Within PBE0-D4//rev-vdW-DF2, Al(C₄H₁₀O)Cl₃ in the solid state (where C₄H₁₀O has the SMILES string CCOCC) (P21/c phase, molecular solid, 4 formula units in each primitive cell) (remark: the same calculation in rev-vdW-DF2 missed its lab check on differences between like compounds) is found to have a static sublimation energy without vibrational contributions of 91.1 kJ mol⁻¹, an enthalpy of sublimation at 298 K of 86.9 kJ mol⁻¹ and a D4 dispersion contribution to the static sublimation energy of 70.0 kJ mol⁻¹.
Within PBE0-D4//rev-vdW-DF2, solid Ti(dme)Cl4 (I-42d phase, molecular solid, 4 formula units in each primitive cell) (remark: the same calculation in rev-vdW-DF2 missed its lab check on differences between like compounds) is found to have a static sublimation energy without vibrational contributions of 108.7 kJ mol⁻¹, an estimated sublimation enthalpy ΔH_sub at 298 K (static ΔE_sub − 2RT) of 103.7 kJ mol⁻¹ and a D4 dispersion contribution to the static sublimation energy of 82.7 kJ mol⁻¹.
Within r2SCAN+rVV10//rev-vdW-DF2, solid Hf(C8H13O3)2(OiPr)2 (C8H13O3 has SMILES CC([O-])=CC(=O)OC(C)(C)C) (C2/c phase, molecular solid, 2 formula units in each primitive cell) (remark: the same calculation in rev-vdW-DF2 missed its lab check on differences between like compounds) is found to have a static sublimation energy without vibrational contributions of 144.3 kJ mol⁻¹ and an enthalpy of sublimation at 298 K of 140.7 kJ mol⁻¹.
the sublimation 1/2 Zn2(C9H18NO)2(Et)2(s) → ZnC11H23NO(g) (C9H18NO has SMILES CC1(C)CCCC(C)(C)N1[O-]) (C2/c phase, molecular solid, 2 formula units in each primitive cell) was studied in PBE0-D4//rev-vdW-DF2 (remark: the same calculation in rev-vdW-DF2 missed its lab check on differences between like compounds), where its static sublimation energy without vibrational contributions equals 123.6 kJ mol⁻¹ and its estimated sublimation enthalpy ΔH_sub at 298 K (static ΔE_sub − 2RT) equals 118.6 kJ mol⁻¹.
Within rev-vdW-DF2, the sublimation Zn4(OtBu)4(Et)4(s) → Zn4(OtBu)4(Et)4(g) (P-1 molecular crystal, primitive cell of 2 formula units, disorder represented by an ordered model) (remark: this method missed its lab check on differences between like compounds; this functional's sublimation energies depend on the pseudopotentials) is found to have a static sublimation energy without vibrational contributions of 145.6 kJ mol⁻¹, an estimated sublimation enthalpy ΔH_sub at 298 K (static ΔE_sub − 2RT) of 140.7 kJ mol⁻¹, an intermolecular cohesive energy (molecules fixed in their crystal conformation) of 152.1 kJ mol⁻¹ and a single-molecule energy change on optimisation in vacuo from the solid-state geometry of -6.5 kJ mol⁻¹.
Within r2SCAN+rVV10//rev-vdW-DF2, the sublimation Ga3(NMe2)3H6(s) → Ga3(NMe2)3H6(g) (P21/c phase, molecular solid, 4 formula units in each primitive cell) (remark: the same calculation in rev-vdW-DF2 missed its lab check on differences between like compounds) is found to have a static sublimation energy without vibrational contributions of 93.1 kJ mol⁻¹ and an enthalpy of sublimation at 298 K of 89.5 kJ mol⁻¹.
the reaction (1/4) Nb₄F₂₀(cr) → NbF₅(g) (1 formula unit per primitive cell of the C2/m molecular crystal) was studied in r2SCAN-D4//rev-vdW-DF2 (remark: the same calculation in rev-vdW-DF2 missed its lab check on differences between like compounds), where its static sublimation energy without vibrational contributions equals 95.8 kJ mol⁻¹ and its enthalpy of sublimation at 298 K equals 91.2 kJ mol⁻¹.
Within PBE0-D4//rev-vdW-DF2, solid Sc(C5Me5)2(allyl) (molecular crystal, space group I-4, Z = 4 in the primitive cell, hypothetical structure based on the Lu analogue) (remark: the same calculation in rev-vdW-DF2 missed its lab check on differences between like compounds) is found to have a static sublimation energy without vibrational contributions of 105.1 kJ mol⁻¹, an estimated sublimation enthalpy ΔH_sub at 298 K (static ΔE_sub − 2RT) of 100.1 kJ mol⁻¹ and a D4 dispersion contribution to the static sublimation energy of 121.3 kJ mol⁻¹.
Within PBE0-D4//rev-vdW-DF2, solid In(C10H18NO2)2Cl (C10H18NO2 has SMILES CCOCCCN=C(C)C=C(C)[O-]) (molecular crystal, space group P21/c, Z = 4 in the primitive cell, hypothetical structure based on the Ga analogue) (remark: the same calculation in rev-vdW-DF2 missed its lab check on differences between like compounds) is found to have a static sublimation energy without vibrational contributions of 157.0 kJ mol⁻¹, an estimated sublimation enthalpy ΔH_sub at 298 K (static ΔE_sub − 2RT) of 152.0 kJ mol⁻¹ and a D4 dispersion contribution to the static sublimation energy of 175.4 kJ mol⁻¹.
Within r2SCAN-D4//rev-vdW-DF2, solid Gd(C5H5)3 (molecules joined by long bonds, space group P21/c, 8 formula units per primitive cell, hypothetical packing copied from the Ho analogue) (remark: the same calculation in rev-vdW-DF2 missed its lab check on differences between like compounds) is found to have a static sublimation energy without vibrational contributions of 124.8 kJ mol⁻¹, an estimated sublimation enthalpy ΔH_sub at 298 K (static ΔE_sub − 2RT) of 119.9 kJ mol⁻¹ and a D4 dispersion contribution to the static sublimation energy of 66.2 kJ mol⁻¹.
solid Ga(C5H7O3)3 (C5H7O3 has SMILES COC(=O)C=C(C)[O-]) (molecular crystal, space group P-1, Z = 2 in the primitive cell, hypothetical structure based on the Al analogue) was studied in r2SCAN+rVV10//rev-vdW-DF2 (remark: the same calculation in rev-vdW-DF2 missed its lab check on differences between like compounds), where its static sublimation energy without vibrational contributions equals 151.2 kJ mol⁻¹ and its estimated sublimation enthalpy ΔH_sub at 298 K (static ΔE_sub − 2RT) equals 146.2 kJ mol⁻¹.
the sublimation 1/2 Zn2(C10H24N3O)2(Me)2(s) → ZnC11H27N3O(g) (C10H24N3O has SMILES CN(C)CC([O-])(CN(C)C)CN(C)C) (P21/c phase, molecular solid, 2 formula units in each primitive cell) was studied in r2SCAN-D4//rev-vdW-DF2 (remark: the same calculation in rev-vdW-DF2 missed its lab check on differences between like compounds), where its static sublimation energy without vibrational contributions equals 153.2 kJ mol⁻¹ and its enthalpy of sublimation at 298 K equals 147.8 kJ mol⁻¹.
Within r2SCAN-D4//rev-vdW-DF2, solid Hf(hmds)2Cl2 (molecular crystal, space group P212121, 4 formula units per primitive cell, hypothetical packing copied from the Ti analogue) (remark: the same calculation in rev-vdW-DF2 missed its lab check on differences between like compounds; the real compound may be bridged, and far less volatile) is found to have a static sublimation energy without vibrational contributions of 100.6 kJ mol⁻¹, an estimated sublimation enthalpy ΔH_sub at 298 K (static ΔE_sub − 2RT) of 95.6 kJ mol⁻¹ and a D4 dispersion contribution to the static sublimation energy of 75.9 kJ mol⁻¹.
the sublimation Cu2(C10H17N2)2(s) → Cu2(C10H17N2)2(g) (C10H17N2 has SMILES CC1(C)CC2CC(C)(C)[N-]C2=N1) (molecular crystal, space group 61 (Pbca), unit cell of 4 formula units) was studied in r2SCAN-D4//rev-vdW-DF2 (remark: the same calculation in rev-vdW-DF2 missed its lab check on differences between like compounds), where its static sublimation energy without vibrational contributions equals 143.4 kJ mol⁻¹, its enthalpy of sublimation at 298 K equals 140.9 kJ mol⁻¹ and its D4 dispersion contribution to the static sublimation energy equals 92.4 kJ mol⁻¹.
Within r2SCAN+rVV10//rev-vdW-DF2, the sublimation Li8(OtBu)8(s) → Li8(OtBu)8(g) (1 formula unit per primitive cell of the I-4 molecular crystal) (remark: the same calculation in rev-vdW-DF2 missed its lab check on differences between like compounds; the crystal's structure is less sure, from a coarse mesh) is found to have a static sublimation energy without vibrational contributions of 181.3 kJ mol⁻¹ and an enthalpy of sublimation at 298 K of 178.6 kJ mol⁻¹.
Within PBE0-D4//rev-vdW-DF2, solid Al(iPr-guan)2Cl (molecular crystal, space group P21/c, 4 formula units per primitive cell) (remark: the same calculation in rev-vdW-DF2 missed its lab check on differences between like compounds) is found to have a static sublimation energy without vibrational contributions of 119.1 kJ mol⁻¹, an estimated sublimation enthalpy ΔH_sub at 298 K (static ΔE_sub − 2RT) of 114.1 kJ mol⁻¹ and a D4 dispersion contribution to the static sublimation energy of 131.0 kJ mol⁻¹.
Within r2SCAN+rVV10//rev-vdW-DF2, solid Al2(NEt2)2(tBu)Cl3 (molecular crystal, space group P21/c, 4 formula units per primitive cell, hypothetical packing copied from the Ga analogue) (remark: the same calculation in rev-vdW-DF2 missed its lab check on differences between like compounds) is found to have a static sublimation energy without vibrational contributions of 128.3 kJ mol⁻¹ and an estimated sublimation enthalpy ΔH_sub at 298 K (static ΔE_sub − 2RT) of 123.4 kJ mol⁻¹.
solid Sr(C9H23N3)(C2H12B2N)2 (C9H23N3 has SMILES CN(C)CCN(C)CCN(C)C, C2H12B2N has SMILES [BH3-][N+]([BH3-])(C)C) (molecular crystal, space group P21/c, Z = 4 in the primitive cell, hypothetical structure based on the Ba analogue) was studied in r2SCAN-D4//rev-vdW-DF2 (remark: the same calculation in rev-vdW-DF2 missed its lab check on differences between like compounds), where its static sublimation energy without vibrational contributions equals 130.7 kJ mol⁻¹, its estimated sublimation enthalpy ΔH_sub at 298 K (static ΔE_sub − 2RT) equals 125.7 kJ mol⁻¹ and its D4 dispersion contribution to the static sublimation energy equals 77.2 kJ mol⁻¹.
the sublimation 1/4 Zn4(C5H9O)4(Et)4(s) → ZnC7H14O(g) (C5H9O has SMILES [O-]C1CCCC1) (molecular crystal, space group P21, 2 formula units per primitive cell) was studied in rev-vdW-DF2 (remark: this method missed its lab check on differences between like compounds; this functional's sublimation energies depend on the pseudopotentials), where its static sublimation energy without vibrational contributions equals 161.1 kJ mol⁻¹ and its estimated sublimation enthalpy ΔH_sub at 298 K (static ΔE_sub − 2RT) equals 156.1 kJ mol⁻¹.
solid Ga(C9H21Sb)(tBu)3 (C9H21Sb has SMILES C[CH](C)[Sb]([CH](C)C)[CH](C)C) (molecular crystal, space group P21/c, 4 formula units per primitive cell) was studied in r2SCAN-D4//rev-vdW-DF2 (remark: the same calculation in rev-vdW-DF2 missed its lab check on differences between like compounds), where its static sublimation energy without vibrational contributions equals 119.7 kJ mol⁻¹, its estimated sublimation enthalpy ΔH_sub at 298 K (static ΔE_sub − 2RT) equals 114.7 kJ mol⁻¹ and its D4 dispersion contribution to the static sublimation energy equals 84.4 kJ mol⁻¹.
the sublimation Y2(C4H14NSi2)6(s) → Y2(C4H14NSi2)6(g) (C4H14NSi2 has SMILES C[SiH](C)[N-][SiH](C)C) (P-1 phase, molecular solid, 2 formula units in each primitive cell) was studied in PBE0-D4//rev-vdW-DF2 (remark: the same calculation in rev-vdW-DF2 missed its lab check on differences between like compounds), where its static sublimation energy without vibrational contributions equals 169.5 kJ mol⁻¹, its enthalpy of sublimation at 298 K equals 167.4 kJ mol⁻¹ and its D4 dispersion contribution to the static sublimation energy equals 209.0 kJ mol⁻¹.
the sublimation 1/2 Al2(C6H12NO)2(Me)4(s) → AlC8H18NO(g) (C6H12NO has SMILES CC([O-])=NC(C)(C)C) (molecular crystal, space group C2) was studied in r2SCAN-D4//rev-vdW-DF2 (remark: the same calculation in rev-vdW-DF2 missed its lab check on differences between like compounds), where its static sublimation energy without vibrational contributions equals 97.0 kJ mol⁻¹ and its enthalpy of sublimation at 298 K equals 92.0 kJ mol⁻¹.
Within r2SCAN+rVV10//rev-vdW-DF2, the sublimation Ga2(hmds)2(Me)2(NH2)2(s) → Ga2(hmds)2(Me)2(NH2)2(g) (P21/c phase, molecular solid, 2 formula units in each primitive cell) (remark: the same calculation in rev-vdW-DF2 missed its lab check on differences between like compounds) is found to have a static sublimation energy without vibrational contributions of 155.5 kJ mol⁻¹ and an estimated sublimation enthalpy ΔH_sub at 298 K (static ΔE_sub − 2RT) of 150.5 kJ mol⁻¹.
Within rev-vdW-DF2, solid GeH4 (molecular crystal, space group P212121, 4 formula units per primitive cell) (remark: this method missed its lab check on differences between like compounds; this functional's sublimation energies depend on the pseudopotentials) is found to have a static sublimation energy without vibrational contributions of 19.1 kJ mol⁻¹, an enthalpy of sublimation at 298 K of 14.4 kJ mol⁻¹, an intermolecular cohesive energy (molecules fixed in their crystal conformation) of 19.2 kJ mol⁻¹ and a single-molecule energy change on optimisation in vacuo from the solid-state geometry of 0.0 kJ mol⁻¹.
Within r2SCAN-D4//rev-vdW-DF2, the sublimation Mo2O2Cl8(s) → Mo2O2Cl8(g) (molecular crystal, space group P-1, 1 formula unit per primitive cell) (remark: the same calculation in rev-vdW-DF2 missed its lab check on differences between like compounds) is found to have a static sublimation energy without vibrational contributions of 98.3 kJ mol⁻¹, an enthalpy of sublimation at 298 K of 93.4 kJ mol⁻¹ and a D4 dispersion contribution to the static sublimation energy of 66.9 kJ mol⁻¹.
Within PBE0-D4//rev-vdW-DF2, solid Hf(C14H24N)(C7H7) (C14H24N has SMILES Cc1c(C(C)(C)C)[n-]c(C(C)(C)C)c1C, C7H7 has SMILES C1=CC=C[CH-]C=C1) (molecular crystal, space group P212121, 4 formula units per primitive cell, hypothetical packing copied from the Zr analogue) (remark: the same calculation in rev-vdW-DF2 missed its lab check on differences between like compounds) is found to have a static sublimation energy without vibrational contributions of 103.4 kJ mol⁻¹, an estimated sublimation enthalpy ΔH_sub at 298 K (static ΔE_sub − 2RT) of 98.4 kJ mol⁻¹ and a D4 dispersion contribution to the static sublimation energy of 119.2 kJ mol⁻¹.
Mg(C₇H₁₇N)(C₅H₅)₂ in the solid state (where C₇H₁₇N has the SMILES string CC(C)C(N)C(C)C) (C2/c phase, molecular solid, 4 formula units in each primitive cell) was studied in PBE0-D4//rev-vdW-DF2 (remark: the same calculation in rev-vdW-DF2 missed its lab check on differences between like compounds), where its static sublimation energy without vibrational contributions equals 115.2 kJ mol⁻¹, its estimated sublimation enthalpy ΔH_sub at 298 K (static ΔE_sub − 2RT) equals 110.2 kJ mol⁻¹ and its D4 dispersion contribution to the static sublimation energy equals 109.9 kJ mol⁻¹.
solid Tl(Me)3 (molecular crystal, space group P-1) was studied in rev-vdW-DF2 (remark: this method missed its lab check on differences between like compounds; this functional's sublimation energies depend on the pseudopotentials), where its static sublimation energy without vibrational contributions equals 65.6 kJ mol⁻¹, its enthalpy of sublimation at 298 K equals 58.2 kJ mol⁻¹, its intermolecular cohesive energy (molecules fixed in their crystal conformation) equals 68.3 kJ mol⁻¹ and its single-molecule energy change on optimisation in vacuo from the solid-state geometry equals -2.7 kJ mol⁻¹.
solid BF3 (molecular crystal, space group P-1, 8 formula units per primitive cell) was studied in r2SCAN+rVV10//rev-vdW-DF2 (remark: the same calculation in rev-vdW-DF2 missed its lab check on differences between like compounds), where its static sublimation energy without vibrational contributions equals 37.1 kJ mol⁻¹ and its enthalpy of sublimation at 298 K equals 32.4 kJ mol⁻¹.
Sn₂F₄(s) → Sn₂F₄(g) (molecules joined by long bonds, space group C2/c, 4 formula units per primitive cell) was studied in r2SCAN-D4//rev-vdW-DF2 (remark: the same calculation in rev-vdW-DF2 missed its lab check on differences between like compounds), where its static sublimation energy without vibrational contributions equals 183.0 kJ mol⁻¹, its enthalpy of sublimation at 298 K equals 179.6 kJ mol⁻¹ and its D4 dispersion contribution to the static sublimation energy equals 32.7 kJ mol⁻¹.
the sublimation Nb2(C6H7P)4Cl8(s) → Nb2(C6H7P)4Cl8(g) (C6H7P has SMILES Pc1ccccc1) (molecular crystal, space group 61 (Pbca), unit cell of 4 formula units) was studied in r2SCAN-D4//rev-vdW-DF2 (remark: the same calculation in rev-vdW-DF2 missed its lab check on differences between like compounds), where its static sublimation energy without vibrational contributions equals 238.9 kJ mol⁻¹, its estimated sublimation enthalpy ΔH_sub at 298 K (static ΔE_sub − 2RT) equals 233.9 kJ mol⁻¹ and its D4 dispersion contribution to the static sublimation energy equals 149.8 kJ mol⁻¹.
solid W(C8H10NO)2O2 (C8H10NO has SMILES CC(C)([O-])c1ccccn1) (molecular crystal, space group 61 (Pbca), unit cell of 8 formula units) was studied in PBE0-D4//rev-vdW-DF2 (remark: the same calculation in rev-vdW-DF2 missed its lab check on differences between like compounds), where its static sublimation energy without vibrational contributions equals 171.2 kJ mol⁻¹, its estimated sublimation enthalpy ΔH_sub at 298 K (static ΔE_sub − 2RT) equals 166.2 kJ mol⁻¹ and its D4 dispersion contribution to the static sublimation energy equals 125.5 kJ mol⁻¹.